We ran HSE06-D3(BJ)//r²SCAN+rVV10 with a CCSD(T) cluster correction on the reaction AsH3(g) → AsH2* + H* (dissociative adsorption) at the two atoms of one dimer (bare Si and bare Si) on Si(001)-(2×1) with all other surface sites capped by H (2.36 nm² surface cell) (remark: r2SCAN+rVV10 missed its lab check on barriers) and found that its Ea (relative to the adsorbed state) is 0.64 eV, its energy of the transition state above the separated reactants is -0.17 eV and its reverse barrier height Eb,rev is 2.47 eV.
When the reaction C4H7O2* + H* → C3H8 + CO2* at a full inhibitor layer of butanoic acid (bound by nPrCOOH + OH* → C4H7O2* + H2O; 3.4 per nm²) on amorphous SiO2 with 4.1 OH per nm² (1.45 nm² cell) is calculated with ωB97M-V//r²SCAN+rVV10 (remark: r2SCAN+rVV10 missed its lab check on layers' densities and losses; a higher saddle may lie on the way; one patch of a glass that a learned potential made; the slab has a lower form), the activation energy (E_act) is 3.82 eV.
We ran RPBE//r²SCAN+rVV10 on the reaction Hf-N-H* + SiH2Cl2 → Hf-N-SiH2Cl* + HCl (next cycle's ligand exchange; following N-H* + HfCl4 → N-HfCl3* + HCl and then N-HfCl3* + NH3 → N-HfCl2(NH2)* + HCl and then N-HfCl2(NH2)* + NH3 → N-HfCl(NH2)2* + HCl and then N-HfCl(NH2)2* + NH3 → N-Hf(NH2)3* + HCl; the grafted Hf is bonded to one N and two NH2 of the surface) on β-Si3N4(0001) with 6.0 NH2 and 6.0 NH per nm² (1.50 nm² cell) (remark: r2SCAN+rVV10 missed its lab check on barriers; a barrierless path may exist; other bonds change too; the saddle covers only part of the step) and found that its Ea (relative to the adsorbed state) is 0.98 eV, its energy of the transition state above the separated reactants is 0.14 eV, its reverse barrier from the adsorbed products is 0.30 eV and its overall reaction barrier, maximum energy rise from any state to a subsequent state, including product desorption is 1.04 eV.
When the reaction SiMe2(NMe2)2 → SiMe2(NMe2)* + NMe2* (SiMe2(NMe2)2 = bis(dimethylamino)dimethylsilane) on amorphous HfO2 with 6.7 OH per nm² (1.19 nm² cell) is calculated with ωB97M-V//r²SCAN+rVV10 (remark: r2SCAN+rVV10 missed its lab check on barriers; one patch of a glass that a learned potential made), the activation energy Ea referenced to the adsorbed state is 1.51 eV and the saddle-point energy relative to the isolated reactants is 0.12 eV.
When the reaction SiHCl3(g) → SiHCl2* + Cl* (dissociative adsorption; SiHCl2 goes to the Ge atom and Cl to the Si atom) at the two atoms of one dimer (bare Si and bare Ge) on Si0.5Ge0.5(001) 2×1 surface with spectator H adatoms away from the reaction site, its in-plane lattice fixed to that of Si (−2.0% strain) (2.36 nm² surface cell) is calculated with rev-vdW-DF2//r²SCAN+rVV10 (remark: r2SCAN+rVV10 missed its lab check on barriers; a barrierless path may exist; one random arrangement of the alloy), the Ea (relative to the adsorbed state) is 0.36 eV, the energy of the transition state above the separated reactants is -0.05 eV, the reverse barrier height Eb,rev is 1.80 eV and the effective energy barrier (largest climb from any state to any later state on the path) is 0.36 eV.